DFT results

We ran one-shot HSE06 on r²SCAN+rVV10 orbitals and geometries on an unsupported 8-cation-layer Hf0.5Zr0.5O2 (100) slab cleaved from the tetragonal P42/nmc phase (hkl for a, b, c = 3.6, 3.6, 5.2 Å, Hf and Zr on alternating planes, 1 units of 3 O exchanged for 2 N on each face, per 37 Å² cell) (remark: not checked against measurements; it may have no barrier to the lower form; only metastable; the k-mesh can miss a band edge) and found that its ionization energy of the surface with the higher vacuum level is 6.25 eV, its IP (surface with the lower vacuum level) is 6.03 eV, its electron affinity (EA) at the higher-vacuum-level face is 1.83 eV, its depth of the conduction band minimum below the lower of the two surface vacuum levels is 1.60 eV and its computed E_gap (counting any surface states) is 4.4 eV. When a (100)-cut slab of B1-GaN (Fm-3m) with 8 cationic layers and vacuum on both sides (2×2 slab, coverage of 2 H2O per 36 Å² on each face) is calculated with one-shot HSE06 on r²SCAN+rVV10 orbitals and geometries (remark: this method missed its lab check; it may have no barrier to the lower form; sensitive to the arrangement of H; only metastable; the k-mesh can miss a band edge), the average bulk-referenced IP of the two surfaces is 1.96 eV.